Computed values

MgCp2 adsorbed on bare Si0.5Ge0.5(100), with buckled dimers (p(2×2)), 0.82 intact molecules per nm² by ωB97M-V//r2SCAN+rVV10 (remark: the same calculation in r2SCAN+rVV10 missed its lab check; partly dissociated, with a bond stretched by over 18%; one random arrangement of the alloy) => energy of adsorption, negative when adsorption is favorable -2.10 eV
chlorine transfer from adsorbed SiCl₂N(C(CH₃)(NCH₃))(CH₃) to the Ru/Si-terminated CsCl-type RuSi(110) surface leaving adsorbed SiClN(C(CH₃)(NCH₃))(CH₃) by optB88-vdW//rev-vdW-DF2 (remark: not checked against measurements) => energy of reaction with all species adsorbed separately 0.37 eV
HfF₄(100) with a single HfF₄ unit added, reaction Hf* + F* + HCl(g) → HfCl* + HF(g) at the added Hf atom (originally bonded to 6 F), simulation cell with a 1.52 nm² cross-section parallel to the surface by ωB97M-V//r2SCAN+rVV10 (remark: not checked against measurements) => ligand uptake energy (negative = exothermic) 0.24 eV
amorphous SiO₂ with 4.1 OH per 100 Å² of surface, reaction phenol → OPh* + H* (by O-H scission, opening one of the surface's Si-O bonds), A = 1.45 nm², P = 10 Pa by transition-state theory on ωB97M-V//r2SCAN+rVV10 (remark: r2SCAN+rVV10 missed its lab check on sticking probabilities; a lower path may exist; one patch of a glass that a learned potential made; the adsorbed and transition states count from slightly different forms of the surface; the slab has a lower form; with estimated vibrations) => base-10 logarithm of the unimolecular rate constant from the adsorbed state in s⁻¹ at 250 °C -2.1
zinc orthostannate (Zn₂SnO₄) [No. 91], point defect P_Zn, Wyckoff position 4c, coordinated by 4 O at an average distance of 1.99 Å by r²SCAN => d_min(P–O), q = +3 1.55 Å, phosphorus displacement from the lattice site in the +3 charge state 0.03 Å
AlTiN₂ [No. 141], vacancy-assisted Au migration, ordered alloy, substitutional on the N site, paired with a N vacancy by r²SCAN (remark: this method missed its lab check; diffusion in real samples may be far faster) => diffusion activation energy at the equilibrium vacancy concentration, N₂ reference 6.71 eV
amorphous Si3N4 with 4.3 NH2 and 4.3 NH per nm², bis(tert-butylimido)bis(dimethylamido)molybdenum adsorbed on a full inhibitor layer of acetic acid (bound by AcOH + NH2* → C2H3O2* + NH3; 4.3 per nm²), 1.16 nm² cell by transition-state theory on ωB97M-V//r2SCAN+rVV10 (remark: not checked against measurements; crowded by its periodic images; one patch of a glass that a learned potential made; the slab has a lower form; with estimated vibrations) => Arrhenius parameter Ea of molecular desorption at 250 °C 0.96 eV, log10[k_des,mol (s⁻¹)] at 150 °C 8.3, log10[k_des,mol (s⁻¹)] at 250 °C 10.5, log10[k_des,mol (s⁻¹)] at 350 °C 11.9
trisilylamine adsorbed on bare Ir(111), coverage 0.98 per nm², reacted: split into Si3NH3 (on Ir) and 6 × H (on Ir), 6 Si-H bonds opened by vdW-DF2 => closest bonding distance of adsorbate Si to surface Ir 2.36 Å
gas-phase reaction MgCpF → MgCp + F by ωB97M(2)//PBE0-D3(BJ) (remark: not checked against measurements) => enthalpy of bond dissociation at 298 K 574.4 kJ/mol
reaction Al(N(CH3)2)3* + TiCpCl3* → Al(N(CH3)2)3Cl* + TiCpCl2* on Al-terminated γ-TiAl(110) by r2SCAN+rVV10//rev-vdW-DF2 (remark: this method puts whole depositions too far uphill; the energy of spin polarization is rev-vdW-DF2's; the slab's lower magnetic state isn't used) => energy of reaction with all species adsorbed separately -1.06 eV
reaction CrO₂Cl₂(g) + Si₂H₆(g) → CrO₂(SiH₃)Cl(g) + SiH₃Cl(g) by ωB97X-D3(BJ) => bond length r(Cr–Cl) (reactant 1, reacting bond) 2.11 Å, Cr–Cl Mayer bond order in the first reactant (reacting bond) 1.05, net charge on the Cr atom in reactant 1 by Hirshfeld partitioning 0.70 e, interatomic distance of the second reactant's Si–Si bond involved in the reaction 2.33 Å, order of the reacting silicon-silicon bond in the second reactant from Mayer analysis 0.95, Hirshfeld charge q(Si) at the reaction centre of the second reactant 0.2 e
HfO2 [Pca21], interstitial Mo by r2SCAN with HSE06 band edges (remark: a lower state may be missing; less sure for a partly filled d or f shell; the host's gap may be too narrow) => transition level ε(+2/+3) measured from the VBM 2.83 eV, transition level ε(+2/+3) measured down from the CBM 3.25 eV, transition level ε(+1/+2) measured from the VBM 3.30 eV, transition level ε(+1/+2) measured down from the CBM 2.79 eV, transition level ε(0/+1) measured from the VBM 4.14 eV, transition level ε(0/+1) measured down from the CBM 1.94 eV
clean Ru(0001), reaction PhSH → SPh* + H* (by S-H scission; PhSH = benzenethiol), cell footprint 1.01 nm² by r2SCAN+rVV10 (remark: the saddle may be that of another motion) => QTAIM charge of the reacting S atom at the transition state 0.04 e, QTAIM charge of the reacting H atom at the transition state 0.01 e
elementary step BH₂OC(CH₃)(CHC(CH₃)(O))* → BHOC(CH₃)(CHC(CH₃)(O))* + H* over the Mo(110) slab by harmonic transition-state theory on RPBE//rev-vdW-DF2 => log10 of the forward rate coefficient in s⁻¹ at 200 °C 13.0, log10 of the forward rate coefficient in s⁻¹ at 300 °C 13.1, log10 of the forward rate coefficient in s⁻¹ at 400 °C 13.1, log10 of the reverse rate constant in s⁻¹ at 300 °C, per site at unit coverages 9.0, log10 of the reaction probability per gas-surface collision at 300 °C 0.0
Ti-alloyed polar Pca2₁ HfO₂ with Ti on 6.25% of cation sites, polar-phase (111) in-plane lattice, ε∥ = -3%, this phase in its lowest-energy epitaxial orientation, single quasirandom Hf₃₀Ti₂O₆₄ supercell by r2SCAN+rVV10 => average volume per cation 31.64 Å³, (σxx + σyy)/2 with z along the plane normal, tensile positive -14.1 GPa
2H-MoSe₂ (monolayer, free-standing), defect: OH_Se by r2SCAN+rVV10 => equilibrium charge state at midgap 1 e
yttrium- and cerium-doped Pca2_1 Hf₀.₅Zr₀.₅O₂ with the two dopants on 12.5% and 6.25% of the cation sites respectively and 3.12% of the O sites vacant for charge compensation, cell and ions relaxed to zero stress, single Hf₁₃Zr₁₃Y₄Ce₂O₆₂ SQS cell by GGA-PBEsol (remark: not checked against measurements; the polar phase is strongly distorted; a more distorted form of the stress-free polar phase is lower) => ε∞ (mean) 5.32
amorphous Al2O3 with 7.2 OH per nm², C atom (bonded to 2 O and C) of intact adsorbed acetic acid, coverage 0.90 per nm² by r2SCAN+rVV10 (remark: one small patch, and a learned potential made the glass; the surface is metastable, as it has a lower form) => shortest C–O bond 1.25 Å, distance from C to its farthest bonded O neighbor 1.29 Å, r(C-C) 1.49 Å, height relative to the topmost heavy atom of the surface before adsorption 1.0 Å
the reaction cyclo[C(CH2CH3)CH2CH2CHCH]* → EtCpH* + H* on Ni(111), EtCpH: 1-ethylcyclopentadiene by harmonic transition-state theory on RPBE//rev-vdW-DF2 => log10 of the forward rate coefficient in s⁻¹ at 200 °C 8.7, log10 of the forward rate coefficient in s⁻¹ at 300 °C 9.4, log10 of the forward rate coefficient in s⁻¹ at 400 °C 9.9, log10 of the reverse rate constant in s⁻¹ at 300 °C, per site at unit coverages 7.9
isolated Ir atom on free-standing monolayer 1H-MoS₂ stretched biaxially by 6%, with two closest-spaced S vacancies on opposite faces by HSE06+rVV10 on r2SCAN+rVV10 geometries (remark: the same calculation in r2SCAN+rVV10 missed its lab check) => binding energy at the global-minimum site with respect to the free atom, positive if bound 8.51 eV, transition-state energy for penetration relative to the free atom -8.20 eV
amorphous indium-zinc oxide (5:1 In:Zn), O atom (bonded to 3 In and 1 Zn; 2.74 Å from the defect) at an O vacancy holding one H (charge -1; as H on metal; the missing O was bonded to 3 In; nearest metals In at 1.9 Å, In at 2.0 Å, In at 2.4 Å, In at 2.7 Å and Zn at 4.0 Å) by LAK on r2SCAN geometries (remark: such values missed their lab check; a learned potential made the glass; the structure isn't a minimum in HSE06; it may ionize in a larger cell; metals trap two of the electrons, and in HSE06 such forms are almost never as stable as charge +1) => NQCC C_Q for ¹⁷O 2.06 MHz
amorphous multicomponent oxide with In, Ga and Zn cations in a mole ratio of 2:2:1, Zn atom (bonded to 5 O at 2.00 to 2.25 Å), defect-free quenched configuration #3 by r2SCAN with semicore states (remark: such values missed their lab check; a learned potential made the glass) => C_Q (e²qQ/h) of ⁶⁷Zn 13.5 MHz
otherwise H-covered Si(001)-2×1, band of the antisymmetric Si-H stretch of SiH3 bonded to Ge (2 modes per cell) at the reacting site after the step SiH3Cl(g) → SiH3* + Cl* (at neighbouring atoms of two dimers in one row (bare Ge and bare Ge)), 2.4 nm² cell by r2SCAN+rVV10 (remark: the product may have lower forms) => ω_harm (lowest mode of the band) 2223 cm-1, upper end of the band's harmonic frequency range 2236 cm-1, harmonic vibrational frequency for an electric field normal to the surface 2236 cm-1, harmonic vibrational frequency (E ∥ surface) 2228 cm-1
initially bare Cu(111), after adding 9.1 Cl per nm², one impact of a neutral 25 eV Ar atom, incident along the normal, on a line that passes 0.30 Å from Cu 0.5 Å below the top and 1.30 Å from Cu 2.5 Å below the top, slab at 0 K, at the moment of the greatest force on the projectile by PBEsol on r2SCAN geometries (remark: not checked against measurements; one trajectory, not a mean) => P.E. w.r.t. the resting slab and a non-interacting projectile 15.63 eV